Computed values

compound  space group  system  functional  result
CrFe₂GaGe₂  Cmmm  double counting: fixed, kelvin: 600  PBEsol+DMFT at 600 K with a fixed double counting, paramagnetic  paramagnetic DMFT band gap 0.0 eV; effective mass enhancement from dynamical mean-field theory 3.5; γ per formula unit (DMFT) 87.1 mJ/(mol K²); long-time local moment from DMFT 1.7 μ_B; instantaneous on-site magnetic moment m_inst (DMFT) 2.57 μ_B
perovskite N₃TaTh  -  -  r2SCAN meta-GGA  E_f -1.49 eV/atom
AsRb₄Te₄  P3  -  r2SCAN+rVV10  E_f -0.85 eV/atom
CoGaNi₂ Heusler alloy  -  -  r2SCAN meta-GGA  modulus of rigidity (G) 43 GPa; modulus of elasticity 120 GPa